First-principles data

r²SCAN+rVV10 gives (NH4)2B12H12 [Fm-3] a formation enthalpy of -0.3 eV atom⁻¹.
r²SCAN gives Ca5Pd3 [I4/mcm] a number of electrons per f.u. not assigned to any atom of 0.06.
r²SCAN gives Zr2Ni17 [R-3m] a volume magnetization μ0M of 0.38 T and a spin polarization ratio at the Fermi level of -63 %.
r²SCAN predicts that In3S4 [Fd-3m] has a 11 component of the elastic stiffness tensor in Voigt notation of 70.1 GPa, a 12 component of the elastic stiffness tensor in Voigt notation of 57.2 GPa and a 44 component of the elastic stiffness tensor in Voigt notation of 16.5 GPa.
r²SCAN+rVV10 gives Fr2ZrS3 [Cmcm] a formation enthalpy of -1.7 eV atom⁻¹.
r²SCAN gives TlInMo2O8 [Pnma] a shortest Mo–O bond length of 1.72 Å, a shortest In–O bond length of 2.13 Å and a shortest Tl–O bond length of 2.63 Å.
r²SCAN gives La2YRu [Cmcm] a worst-axis resistivity scaling figure of merit ρ0 × λ of 49.0 ×10⁻¹⁶ Ω m².
HSE06 predicts that Ba2Mo3O10 [C2/m] has a largest unsigned sphere-projected magnetic moment among molybdenum sites of 0.47 Bohr magnetons.
r²SCAN+U predicts that Hg2PuF4 [C2/m] has an absolute value of the spin moment μS at the Pu site (SOC included) of 3.75 Bohr magnetons and a total spin moment M_spin with spin–orbit coupling (SOC) of 4.37 μB per formula unit.
r²SCAN+rVV10 shifted to the HSE06 gap gives RbIrTe2 [R-3m] a static refractive index n(0) of 3.22, a high-frequency relative permittivity of 10.4, a real refractive index (589 nm) of 4.30, an optical anisotropy Δn in the long-wavelength limit of 0.605, a birefringence Δn at 589 nm of 1.753 and a threshold energy for direct absorption of 1 per micrometer of 1.68 eV.
r²SCAN gives Ca2SnSbO6 [P21/m] a daylight transmission at 10 nm thickness of 78 %, a hyperbolic window width of 1.02 eV and an absorptive part ε2 of the interband dielectric function averaged from 800 to 2500 nm of 0.02.
r²SCAN+rVV10 gives Te3Cl2 [P21/c] a number of electrons in occupied 5s states per Te atom of 1.9, a VBM-referenced center of mass of the occupied Te 5s partial DOS of -10.90 eV, a number of electrons in occupied 5p states per Te atom of 3.7, a VBM-referenced center of mass of the occupied Te 5p partial DOS of -2.81 eV, a number of electrons in occupied 3p states per Cl atom of 5.5 and a VBM-referenced center of mass of the occupied Cl 3p partial DOS of -2.74 eV.